{"formula": "AlI* → Al* + I* step on the (110) surface of IrAl with mixed Al/Ir termination", "xc": "harmonic transition-state theory on RPBE//rev-vdW-DF2", "log10 of the forward rate constant in s⁻¹ at 200 °C": 3.1, "log10 of the forward rate constant in s⁻¹ at 300 °C": 4.7, "log10 of the forward rate constant in s⁻¹ at 400 °C": 5.8, "log10(k_rev/s⁻¹) at 300 °C, per site at unit coverages": 10.2, "log10 of the reaction probability per gas-surface collision at 300 °C": 0.0}
{"formula": "zinc-blende SiGe", "sg": "F-43m", "case": "vacancy of Si, an ordered alloy, charge +1, spin 1/2, about C3v symmetry, nucleus: Ge with 3 Si at 2.41 Å, with the most spin", "xc": "r²SCAN on HSE06 geometries", "remark": "sensitive to the k-mesh", "Voronoi spin population of the atom [electrons]": 0.401}
{"formula": "isolated Li⁰–Sc⁰ atom pair", "case": "lowest state found, head-on (180° c.m. scattering), c.m. energies", "xc": "scalar-relativistic r²SCAN", "remark": "not checked against measurements", "internuclear separation at closest approach for E = 1000 eV [Å]": 0.2512, "internuclear separation at closest approach for E = 3000 eV [Å]": 0.1353}
{"formula": "bixbyite indium oxide", "case": "complex formed by In-site W and an In vacancy defect, charge 0, on the In site with 6 O at 2.18 Å and the In site with 6 O at 2.13 to 2.23 Å, atom: W with 6 O at 1.81 to 2.15 Å, part of the defect", "xc": "r²SCAN", "net Bader charge on W in the ground state [e]": 2.99}